When Pt$_{2}$TaSe$_{5}$Te (Cm) is calculated with HSE06+D3(BJ) (remark: doubtful: it includes the strain energy of another functional's geometry), the ΔH$_{f}$ is -0.48 eV per atom.
When InAu$_{4}$Sr (F$\bar{4}$3m) is calculated with PBEsol, the Poisson's ratio (Voigt–Reuss–Hill average) is 0.404.
We ran TM on the (100) surface of CoPdP (P4/nmm) (3.6 Å film) (remark: doubtful: it includes the strain energy of another functional's geometry) and found that its specific surface energy is 2.09 J/m^2.
We ran HSE06+D3 on a sheet of H$_{3}$OBr (R3m) (3 layers) and found that its effective mass of electrons is 0.50 mₑ.
When NiPdHf$_{2}$Si$_{2}$ (R3m) is calculated with HSE06, the elastic stiffness coefficient c$_{33}$ is 286.1 GPa, the elastic stiffness coefficient c$_{44}$ is 76.67 GPa, the Poisson's ratio (Voigt–Reuss–Hill average) is 0.287, the v$_{L}$ (polycrystal) is 5.335 km/s, the shear sound speed (polycrystalline) is 2.917 km/s and the Debye temperature from elastic constants is 375.7 K.
When a phosphorus-on-nitrogen substitution in Zr$_{6}$CN (P$\bar{3}$1c) (1 in 4) is calculated with LDA, the DOS within ~0.4 eV of E$_{F}$ is 0.920 states/eV per atom.
When Ga substituting for Cd in CdHg2ZnS4 (P3m1) (1 in 4) is calculated with vdW-DF3-opt2 (remark: doubtful: it includes the strain energy of another functional's geometry), the substitution energy is 0.29 eV.
We ran r2SCAN+D4 on a potassium-on-rubidium substitution in BeRbCl$_{3}$ (C2/m) (1 in 6) and found that its calculated largest E$_{g}$ near the Fermi energy is 6.529 eV and its calculated E$_{gap}$ (HOMO-LUMO) is 6.529 eV.
When Cl substituting for S (next to 5 Pb and 1 Sr) in SrPb3S4 (Cmmm) (1 in 16) is calculated with MACE-MPA-0 (machine-learned potential), the substitution energy is -0.48 eV.
When a GaCoTi$_{2}$(110) slab (P4/mmm) (3.9 Å film) is calculated with r2SCAN+rVV10, the specific surface energy is 1.96 J/m^2.
When HgCd$_{2}$SeTe$_{2}$ (Cm) is calculated with PET-OMAD-S (machine-learned potential), the ΔH$_{f}$ is -0.34 eV per atom.
When a carbon-on-nitrogen substitution in ZrScN$_{2}$ (R$\bar{3}$m) (1 in 14) is calculated with LDA, the DOS within ~0.4 eV of E$_{F}$ is 0.228 states/eV per atom.